r2SCAN+rVV10 predicts that CsMnP (space group P4/nmm, no. 129) has an energy above hull (E_hull) of 0.0 meV/atom, a cohesive energy of 3.28 eV atom⁻¹ and a ρ of 4.60 g/cc. r2SCAN+rVV10 gives MgCd2Se3 (space group Imm2, no. 44) an energy above hull (E_hull) of 9 meV/atom, a cohesive energy of 3.06 eV atom⁻¹ and a ρ of 4.88 g/cc. r2SCAN+rVV10 predicts that BaCa2As2 (space group P-3m1, no. 164) has an energy above hull (E_hull) of 0.0 meV/atom, a cohesive energy of 3.97 eV atom⁻¹ and a ρ of 3.75 g/cc. r2SCAN+U predicts that Cr(BF4)F (space group C2/c, no. 15) has an energy above hull (E_hull) of 0.0 meV/atom and a ρ of 2.73 g/cc. r2SCAN meta-GGA gives Ba2Mg3F10 (space group C2/m, no. 12) an energy above hull (E_hull) of 0.0 meV/atom, a cohesive energy of 5.19 eV atom⁻¹ and a ρ of 4.51 g/cc. r2SCAN meta-GGA gives KCuF5 (space group Immm, no. 71) an energy above hull (E_hull) of 20 meV/atom, a cohesive energy of 3.18 eV atom⁻¹ and a ρ of 3.37 g/cc. r2SCAN meta-GGA predicts that Pr3SbO7 (space group Cmcm, no. 63) (remark: 4f levels left out) has an energy above hull (E_hull) of 0.0 meV/atom, a ρ of 6.73 g/cc and a ΔH_f (incl. SOC) of -3.052 eV atom⁻¹. r2SCAN+U gives Nb4VO12 (space group P1, no. 1) an energy above hull (E_hull) of 49 meV/atom and a ρ of 4.75 g/cc.